DFT results

AgZn2InTe4 in #121
functional: r2SCAN
lattice parameter along the a axis: 6.324 Å
unit-cell parameter c: 12.52 Å

Bi2Fe4O9 in Pbam, As substituting for Bi, 1 in 4
functional: r²SCAN+rVV10
remark: not the ground state; doubtful: it includes the strain energy of another functional's geometry
substitution energy E_sub: 0.14 eV

ZrRhGe in #62, (010) surface plane, 6.0 Å slab
functional: LDA
remark: doubtful: it includes the strain energy of another functional's geometry
surface energy: 2.36 J/m2

SnPt3SSe7 in #156, point defect V(Se)^0 (site 4 of 7), 36 atoms/cell
functional: HSE06+D3(BJ)
D(E) averaged from about 0.4 eV below to about 0.4 eV above EF: 0.150 states/eV per atom

scandium oxide bromide, point defect Ti(Sc) in a sheet, 1 of 8 replaced
functional: r2SCAN
substitution energy E_sub: 2.10 eV

Zr3CoAl3Sn2 in P-62m
functional: MACE-MPA-0 (machine-learned potential)
bulk modulus K: 99 GPa

TaRhCuGa in #216, point defect V(Cu)^0, 32 atoms/cell
functional: r2SCAN
average nearest-neighbor outward relaxation at the defect site: -0.061 Å
largest displacement of a host atom: 0.110 Å

Rh4Ni5 in #139
functional: PBEsol
polycrystalline transverse sound velocity: 3.280 km s⁻¹
θD from the mean sound velocity: 477.2 K

Mg6Ir2Ag in #164, point defect Al(Mg) (next to 4 Ir and 10 Mg), 1 of 24 replaced
functional: PBEsol
substitution energy E_sub: -0.30 eV

La2CoAg in #11, (110) surface plane, 10.3 Å slab
functional: r²SCAN+rVV10
electron work function: 2.95 eV

V2WSi6 in #21
functional: HSE06
average volume per atom: 12.7 Å^3/atom

Mo2STe3 in #187, point defect S(Mo)^0 (site 2 of 3), 36 atoms/cell
functional: r²SCAN+rVV10
average nearest-neighbor outward relaxation at the defect site: 0.135 Å
largest displacement of a host atom: 0.297 Å

LuScCF2 in C2/m
functional: BLYP
remark: doubtful: it includes the strain energy of another functional's geometry
enthalpy of formation: -2.63 eV/atom

CaIrCoSi2 in I-4m2, (100) surface, 5.9 Å film
functional: optB88-vdW
D(E) averaged from about 0.2 eV below to about 0.2 eV above EF: 0.750 states/eV per atom

RbNaCdO2 in #15
functional: BEEF-vdW
remark: doubtful: it includes the strain energy of another functional's geometry
enthalpy of formation: -1.21 eV/atom

SiGe in #146, point defect Ge(Si)^0 (next to 4 Ge), 32 atoms/cell
functional: HSE06
theoretical HOMO-LUMO gap: 0.000 eV

BSe in P-3m1, sheet, 2 layers
functional: r²SCAN+D3(BJ)
cleavage energy: 0.30 J/m2

TaNb2VC2 in P3m1, (11-20) surface, 6.1 Å film
functional: r2SCAN
surface energy: 3.38 J/m2

BaMgAu2Al2 in #164, (11-20) surface plane, 9.0 Å slab
functional: r2SCAN
mean nearest-neighbour distance: 2.763 Å
separation of the film's two opposite outermost atomic planes: 7.056 Å
shortest interatomic distance d_min: 2.489 Å

Ni3AgCu2Sn2 in #115, point defect Cu(Sn)^0, 32 atoms/cell
functional: optB88-vdW
D(E) averaged from about 0.4 eV below to about 0.4 eV above EF: 0.505 states/eV per atom

In2GaPSb2 in #119, (100) surface plane, 6.6 Å slab
functional: HSE06
theoretical band gap Eg: 0.57 eV

MgSn2As2, film with its surfaces parallel to the (11-20) planes, thickness ≈ 8 Å, indices referred to the ordered cell, Zn substituted for the outermost Sn
functional: HSE06
theoretical smallest direct gap: 1.099 eV

B-type yttrium(III) oxide, point defect Ge(O) (site 3 of 5), 1 of 27 replaced
functional: r²SCAN+D3(BJ)-ATM
substitution energy E_sub: 10.17 eV

InAlBP3 in #156, (11-20) surface plane, 7.4 Å slab
functional: GW (G0W0 from r²SCAN)
theoretical smallest direct gap: 2.115 eV

Ti5Pt5Ge3Si2 in Cm, Ga substituting for Si (site 2 of 2), 1 in 6
functional: HSE06
theoretical widest band gap in the vicinity of the Fermi level: 1.507 eV
theoretical HOMO-LUMO gap: 0.000 eV

FeCo3B4 in #6
functional: r2SCAN
D(E) averaged from about 0.4 eV below to about 0.4 eV above EF: 0.447 states/eV per atom
spin polarization near the Fermi level: -24.51 %
maximum local spin moment: 1.669 μB

Zr6CuAs2 in #189, (10-10) surface plane, 6.4 Å slab
functional: HSE06
D(E) averaged from about 0.2 eV below to about 0.2 eV above EF: 1.053 states/eV per atom

BaAgBiSe3 in #11, (010) surface plane, 4.3 Å slab
functional: HSE06
mean nearest-neighbour distance: 2.724 Å
separation of the film's two opposite outermost atomic planes: 2.687 Å
shortest interatomic distance d_min: 2.635 Å

HfZr2Se3Te3, point defect Br(Te) (site 3 of 3) in a sheet, 1 of 9 replaced
functional: r2SCAN
lattice parameter along the a axis: 3.878 Å
lattice constant b: 20.23 Å
vertical distance between the top and bottom atoms: 3.736 Å
avg. dopant–NN distance (3 neighbors): 2.855 Å
per-atom area change ΔA/A0: -0.685 %

Sc2ZnGa in #123, point defect Al(Ga), 1 of 8 replaced
functional: r²SCAN+SOC
D(E) averaged from about 0.4 eV below to about 0.4 eV above EF: 0.579 states/eV per atom

Zr3Fe in #123, point defect Zn(Fe), 1 of 8 replaced
functional: r2SCAN
remark: doubtful
net spin magnetic moment per cell: 6.937 μB

SrAuBi in #187, (11-20) surface plane, 9.5 Å slab
functional: r²SCAN+D3(BJ)-ATM
electron work function: 3.35 eV